DFT results

Sr2BiBr (space group R-3m) by r2SCAN+rVV10 -> net magnetic moment μ 0.0 μB/atom
TlLuTe$_2$ (space group R-3m) by r2SCAN+rVV10 -> net magnetic moment μ 0.0 μB/atom
K3BiF6 (space group Fm-3m) by r²SCAN -> net magnetic moment μ 0.0 μB/atom
B3 BeTe by r²SCAN -> net magnetic moment μ 0.0 μB/atom
Ba$_2$YNbO$_6$ (space group I4/m) by r²SCAN -> net magnetic moment μ 0.0 μB/atom
Ni3Sn-type La$_3$Al (space group P6$_3$/mmc) by r²SCAN -> net magnetic moment μ 0.0 μB/atom
LiTaF$_6$ (space group Fm-3m) by GGA-PBEsol -> net magnetic moment μ 0.0 μB/atom
K$_2$NiF$_6$ (space group Fm-3m) by r2SCAN+rVV10 -> net magnetic moment μ 0.0 μB/atom